Calculated properties

- ZnO (zinc(II) oxide), tellurium atom occupying an oxygen lattice site, overall spin moment 1 μB when the defect charge is +1, 0 μB when it is 0: DD-r²SCAN E(+/0) - E_VBM 1.29 eV, E_CBM - E(+/0) 2.06 eV
- gaseous (SiMeCl2)2, name: 1,1,2,2-tetrachloro-1,2-dimethyldisilane: G0W0@ωB97X-D3(BJ)//ωB97X-D3(BJ) binding energy of occupied level 7 counted down from the HOMO, degenerate levels counted once 13.9 eV, binding energy of occupied level 8 counted down from the HOMO, degenerate levels counted once 15.0 eV, binding energy of occupied level 9 counted down from the HOMO, degenerate levels counted once 15.2 eV, binding energy of occupied level 10 counted down from the HOMO, degenerate levels counted once 16.6 eV, binding energy of occupied level 11 counted down from the HOMO, degenerate levels counted once 18.0 eV
- F on O's site in amorphous In-Ga-Zn oxide (In:Ga:Zn = 2:1:3), at an O site originally bonded to Zn at 1.85 Å, Zn at 2.10 Å, In at 2.15 Å: HISS (remark: a learned potential made the glass; not checked against measurements; one site in one model) Fermi level, counted upwards from the conduction band minimum, at which the ion takes two electrons and parts into a neutral O vacancy and a distant ion (charge +1) 0.52 eV
- hydroxylated monoclinic HfO₂(1̄11) with 2.3×10¹⁴ cm⁻² terminal and 2.3×10¹⁴ cm⁻² bridging OH groups, reaction O-H* + O-Zr(NMe2)3* → (O)2Zr(NMe2)2* + HNMe2 (later ligand exchange; following O-H* + Zr(NMe2)4 → O-Zr(NMe2)3* + HNMe2; the grafted Zr is bonded to two O of the surface), 1.31 nm² surface cell: ωB97M-V//r²SCAN+rVV10 (remark: r2SCAN+rVV10 missed its lab check on barriers) forward reaction barrier, Ea,fwd 1.41 eV
- transfer of one hydrogen atom from HCOOH* to the surface, leaving HCOO*, on Ru(101̄5) initially covered with 1.8 EtCp groups/nm², surface cell area 1.69 nm²: rev-vdW-DF2 (remark: this method missed its lab check on clean surfaces' barriers) ETS − E(separately adsorbed products) 1.88 eV
- Si(111)-2×2 with adatoms plus rest atoms, clean, intact adsorbed MeOH, adsorbed at an areal density of 0.65/nm²: r²SCAN on r²SCAN+rVV10 geometries (remark: the real surface's full reconstruction is left out) change in vacuum level on adsorption (after minus before) -1.03 eV
- amorphous InGaO_x (In/Ga = 1/2), O atom (of those within 4 Å) whose 1s level changes most at an O vacancy holding one H (charge -1; with two electrons trapped on metals): LAK ΔSCF on r²SCAN geometries (remark: not checked against measurements; a learned potential made the glass; some sites may ionize in a larger cell; some sites aren't minima in HSE06; some sites include a lasting rearrangement of the glass; most sites are probably less stable than at charge +1) O 1s XPS BE shift variability between sites (1 SD, n = 25) 0.58 eV
- monoclinic ZrO2 (P21/c), Sr on Zr's site, net spin 1 μB at charge +1 and 0 μB at charge 0: HSE06 (remark: the same atoms are lower as another defect; the host also self-traps holes; from an extrapolated curve; such barriers missed their lab check, and real ones can be far lower) classical barrier for hole capture at charge state 0 (configuration-coordinate diagram) 0.04 eV, Marcus barrier for hole capture in charge state 0 0.05 eV
- HCHO(ads) → CH₂(ads) + O(ads) on Ir(111) at a PF₃ precoverage of 2.9 nm⁻², surface cell area 1.03 nm²: harmonic transition-state theory on r²SCAN+rVV10//rev-vdW-DF2 (remark: the same calculation in rev-vdW-DF2 missed its lab check on clean surfaces' barriers) log10 k_fwd (s⁻¹) at 200 °C 2.4, log10 k_fwd (s⁻¹) at 300 °C 4.3, log10 k_fwd (s⁻¹) at 400 °C 5.7
- ordered Hf₀.₅Zr₀.₅O₂ (#7), lanthanum–carbon complex (La_Zr–C_O), polar orthorhombic phase, Hf and Zr in alternate (001) planes, charge 0, spin 1/2, on the O site with 1 Hf and 2 Zr at a mean 2.11 Å, about C1 symmetry, nucleus: C with 1 O at 1.44 Å, 1 Hf at 2.16 Å, 2 Zr at 2.18 to 2.88 Å and 1 La at 2.53 Å, part of the defect and with the most spin: PBEsol on HSE06 geometries ¹³C Fermi contact term a 48.5 MHz, anisotropic ¹³C HFC A_aniso (A∥ = A_iso + 2A_aniso) 55.7 MHz, ∫(ρ↑ − ρ↓) dV over the atom's Voronoi cell 0.621 electrons
- reaction Si3H8* → SiH3SiH2* + SiH3* on Co/Si-terminated CoSi(100) precovered with 1.9 (EtCp) per nm², surface cell area 1.56 nm²: r²SCAN+rVV10//rev-vdW-DF2 (remark: the same calculation in rev-vdW-DF2 missed its lab check on clean surfaces' barriers; the slab's lower magnetic state isn't used) ETS − E(separately adsorbed products) 1.63 eV, ETS − E(gas-phase reactant) -2.87 eV
- the reaction MoO2(acac)2* → MoO2(acac)* + acac* on Mo(110) precovered with 4.6 O per nm², 1.75 nm² cell, acac: acetylacetonate: harmonic transition-state theory on r²SCAN+rVV10//rev-vdW-DF2 (remark: the same calculation in rev-vdW-DF2 missed its lab check on clean surfaces' barriers; DFT didn't follow the whole path; may be too fast, as any rise to the separated fragments isn't counted; further bonds break past the saddle) log10 k_fwd (s⁻¹) at 200 °C 3.1, log10 k_fwd (s⁻¹) at 300 °C 4.8, log10 k_fwd (s⁻¹) at 400 °C 6.1, base-10 logarithm of the reaction probability per incident gas molecule at 300 °C, if not blocked by the layer 0.0
- a-In-Ga-Sn-O (In:Ga:Sn = 4:1:1) containing an H_i defect: r²SCAN + transition-state theory (remark: a learned potential made the glass; the activation energy is too high, to judge by measurements on In-Ga-Zn oxides) sample-to-sample σ of the diffusion activation energy Ea(D), charge +1, temperature range 100–400 °C 0.11 eV
- pristine (001) facet of C54-type TiSi₂, C atom (bonded to 3 H and N; one of 8 alike) of intact adsorbed Ti(NMe2)4, adsorbed at an areal density of 0.64/nm²: RPBE ΔSCF on r²SCAN+rVV10 geometries (remark: its lab check passed, but had no case like this; the thin slab distorts; the surface is metastable, as it has a lower form; partly dissociated, with a bond stretched by over 18%) EB(C 1s) (EF = 0, calibrated to one experimental line) 285.44 eV
- reaction [Cu(iPr-amd)]2(g) → 2 Cu(s) + 15/2 C(s) + 2 N2(g) + 17/2 CH4(g), iPr-amd: N,N'-diisopropylacetamidinate: rev-vdW-DF2 (remark: this method missed its lab check, putting depositions too far uphill) ΔE_elec of reaction -4.00 eV, free energy of reaction, ΔGr, at 200 °C and a partial pressure of 1 bar for each gas -11.11 eV, free energy of reaction, ΔGr, at 300 °C and a partial pressure of 1 bar for each gas -12.42 eV, free energy of reaction, ΔGr, at 400 °C and a partial pressure of 1 bar for each gas -13.70 eV
- nitrided SiO2 on the polar faces of 4H-SiC, C atom (bonded to 1 O at 1.43 Å and 3 Si at 1.91 to 1.95 Å; 3.1 Å from the defect's centre; 0.8 Å into the 4H-SiC from the interface at the C face (000-1) of 4H-SiC) at interstitial H (charge +1; 0.1 Å into the amorphous SiO2 from the interface at the C face (000-1) of 4H-SiC) in a stack: r²SCAN ΔSCF on HSE06 geometries (remark: atoms' shifts narrowly missed their lab check; one small model of the interface) defect-induced shift in the C 1s binding energy of the same atom 0.57 eV
- AbbA CaB-stacked parallel MgBr₂-on-GaSe heterobilayer, atomic planes listed from the bottom, A/B/C for anions, layers strained to share one in-plane unit cell: r²SCAN+rVV10 (remark: not checked against measurements) valence band edge vs. the vacuum level above the top surface (at 0.21 of the way along Γ→K) -5.891 eV, layer-resolved VBM weight (layer 1, numbered bottom to top) 97 %, layer-resolved VBM weight (layer 2, numbered bottom to top) 3 %, Γ-valley conduction band edge Ec relative to the vacuum level on the upper side -3.538 eV, contribution of layer 1 from the bottom to the conduction band minimum 98 %, contribution of layer 2 from the bottom to the conduction band minimum 2 %
- a-InGaZnO (In:Ga:Zn = 1:2:1), hydroxyl's O at interstitial H (charge +1): LAK with a full core hole on r²SCAN geometries (remark: such values missed their lab check; a learned potential made the glass; some sites include a lasting rearrangement of the glass) O K-edge onset shift relative to the same atom without the defect, averaged over 32 sites 1.81 eV, defect-induced shift of the O K-edge XAS onset for the same atom (lowest of 32 sites) 0.89 eV, highest value over 32 sites of the oxygen K-edge X-ray absorption onset shift, referenced to the same atom without the defect 2.54 eV, 1σ spread in the O K-edge onset shift across 32 sites 0.43 eV, edge-onset shift of the O K-edge X-ray absorption, same atom with versus without the defect, mean over 8 sites bonded to 2 Ga 1.61 eV, mean shift of the O K-edge absorption onset for the 5 sites coordinated by 1 Ga and 1 Zn, relative to the same atom in the defect-free structure 1.89 eV
- amorphous InZnO_x (In/Zn = 5/1), In atom (bonded to 5 O; to 6 O without the defect; 3.15 Å from the defect) at an O vacancy (charge +2; the missing O was bonded to 4 In; nearest metals In at 2.1 Å, In at 2.4 Å, In at 2.6 Å, In at 3.1 Å and In at 3.1 Å): r2SCAN (remark: such values missed their lab check, which had only other elements; a learned potential made the glass) ¹¹⁵In quadrupolar coupling constant C_Q 340 MHz, quadrupolar asymmetry parameter ηQ 0.63
- elementary step N₂O* → NO* + N* on O-covered Rh(111) with 9.9 preadsorbed O atoms per nm², surface cell area 1.01 nm²: harmonic transition-state theory on rev-vdW-DF2 (remark: this method missed its lab check on clean surfaces' barriers; the layer rearranges into a higher form than its reference, and a lower one may exist; the barrier may be far too high, as the path may not begin at the reactant's lowest pose; the search may have missed a lower arrangement of the layer; the saddle is mainly another motion than the bond's breaking) common logarithm of the rate constant of the back reaction in s⁻¹ per site, at 300 °C and unit coverages 3.3
- β-ZrF₄(100) with one ZrF₄ adunit, ligand transfer F* + Si(CH3)4 → CH3* + SiF(CH3)3, which hands CH3 to the added Zr atom (originally bonded to 6 F), 1.54 nm² surface cell: RPBE//r²SCAN+rVV10 (remark: not checked against measurements) ΔE_ads before reaction (negative if bound) 0.73 eV, reaction energy ΔE = E(separated products) − E(separated reactants) 0.89 eV, reaction energy from the separated reactants to the adsorbed products, before desorption 0.82 eV, energy change on desorption of the gaseous product 0.06 eV
- La-doped zinc-blende Zn₀.₆₇Mg₀.₃₃O (4.17% of cation sites) with 2.08% compensating cation vacancies, zero pressure, one Zn₂₉Mg₁₆La₂O₄₈ SQS: r²SCAN+rVV10 Q_Bader(Zn), mean 1.26 e, Q_Bader(Mg), mean 1.73 e, Q_Bader(La), mean 2.07 e, Q_Bader(O), mean -1.43 e
- Nb3Al (Pm-3n), free-standing 0.92 nm diameter [110] nanowire, 28 atoms per repeat, as Al7Nb21, 300 K, current along the wire: PBEsol on rescaled r²SCAN geometries (remark: not checked against measurements; functionals differ widely on its moments) ballistic conductance 1.28 G₀, area-normalized ballistic conductance 0.151 ×10¹⁵ S/m², specific ballistic conductance (G/A) divided by its bulk value 0.152, σ/σ_bulk (same constant τ) 0.0430
- amorphous In-Zn oxide (In:Zn = 1:2), O atom (neighbours Zn at 1.96 Å (which has 4 O), Zn at 1.97 Å (4 O), Zn at 1.99 Å (4 O), Zn at 2.04 Å (4 O)), defect-free, quenched sample 2, rearranged to a lower form, 1 eV broadening, energy scale calibrated to ZnO's measured peak: r²SCAN with a full core hole (remark: such values missed their lab check; a learned potential made the glass) O K-edge onset energy (σ = 0.25 Mb) 532.22 eV, centroid energy of the O K-edge absorption spectrum between 528 and 548 eV 538.67 eV, E_peak (O K-edge XAS, peak 1 of 2) 534.5 eV, O K-edge absorption peak energy (2nd of 2 peaks) 539.5 eV